{"compound": "β-Si3N4(0001) with 6.0 NH2 and 6.0 NH per nm²", "system": "etch step (*N)2(*NH)SiCl + HCl(g) → (*N)(*NH)SiCl2 + *NH (HCl breaking the Si-N back bond (to *N)), 1.50 nm² cell", "method": "HSE06-D3(BJ)//r²SCAN+rVV10", "calculated initial thin-slab band gap including surface states [eV]": 4.36, "highest occupied level of the slab relative to the vacuum level before reaction [eV]": -5.13, "energy of the lowest unoccupied state of the initial slab, referenced to vacuum [eV]": -0.77, "calculated electronic band gap of the product-adsorbed thin slab, with surface states included [eV]": 4.58}
{"compound": "Ge(110) surface with each topmost Ge atom bonded to one H atom", "system": "etch step (*Ge)(*GeH)2GeF + F2(g) → (*GeH)2GeF2 + *GeF (F2 breaking the Ge-Ge back bond), cell area 1.36 nm²", "method": "HSE06-D3(BJ)//r²SCAN+rVV10", "remark": "its k-points omit Γ, so the gap may be too wide", "calculated initial thin-slab band gap including surface states [eV]": 2.47, "highest occupied level of the slab relative to the vacuum level before reaction [eV]": -5.36, "energy of the lowest unoccupied state of the initial slab, referenced to vacuum [eV]": -2.88, "calculated thin-slab band gap including surface states after the reaction step and removal of any gaseous product [eV]": 2.45, "vacuum-referenced energy of the slab's highest occupied state after reaction and desorption of any volatile product [eV]": -5.88, "E_LUMO − E_vac of the slab (after the step, any gaseous product desorbed) [eV]": -3.43}
{"compound": "(101)-oriented alpha-cristobalite SiO2 with a silanol number of 4.9 OH/nm2 (all single silanols)", "system": "reaction O-SiH(NMe2)2* + MeOH → O-SiH(NMe2)(OMe)* + HNMe2 (co-reactant's ligand exchange; following O-H* + SiH(NMe2)3 → O-SiH(NMe2)2* + HNMe2; the grafted Si is bonded to one O of the surface), cell area 1.63 nm²", "method": "HSE06-D3(BJ)//r²SCAN+rVV10", "calculated band gap of the thin slab before the reaction step (surface states included) [eV]": 5.27, "highest occupied level of the slab relative to the vacuum level before the reaction [eV]": -6.13, "E_LUMO of the slab vs. vacuum (before the step) [eV]": -0.86, "calculated thin-slab band gap including surface states after the reaction and removal of any gaseous product [eV]": 5.48, "vacuum-referenced highest occupied level of the reacted slab once any volatile product has desorbed [eV]": -6.36, "vacuum-referenced LUMO level of the slab after the step and desorption of any gaseous product [eV]": -0.88}
{"compound": "Si(100)-(2×1), with one H on each dimer atom", "system": "reaction Si-H* + ZrI4 → Si-ZrI3* + HI (ligand exchange on a hydrogen-ended surface), 1.18 nm² cell", "method": "HSE06-D3(BJ)//r²SCAN+rVV10", "remark": "its k-points omit Γ, so the gap may be too wide", "calculated band gap of the thin slab before the reaction step (surface states included) [eV]": 2.12, "highest occupied level of the slab relative to the vacuum level before the reaction [eV]": -5.50, "E_LUMO of the slab vs. vacuum (before the step) [eV]": -3.38, "calculated transition-state bandgap of the thin slab with surface states included [eV]": 1.80, "calculated thin-slab band gap including surface states after the reaction and removal of any gaseous product [eV]": 1.97, "vacuum-referenced highest occupied level of the reacted slab once any volatile product has desorbed [eV]": -5.76}